Simulation summary

We ran r2SCAN+U on Cr2SnO6 (P42/mnm) and found that its G-modulus is 106 GPa and its Young's modulus is 275 GPa.
When B2Co2HoNi (Cmmm, #65) is calculated with r2SCAN, the ΔHf is -0.48 eV/atom.
We ran phonons at Γ and the response to a field (r2SCAN+rVV10) on InRh3S6 (I41/amd, #141) (temperature: 900, bands: hse06, carriers: holes, doping: 19) and found that its AMSET input static dielectric constant ε0 is 14.0 and its effective polar optical phonon energy ħω_po is 21 meV.
Measurements on GaN (P63mc) find a formation enthalpy of -37.7 kcal/mol (N2 equilibrium pressure). We ran HSE06 on GaN (P42/mnm, #136) and found that its ΔHf is -0.51 eV/atom.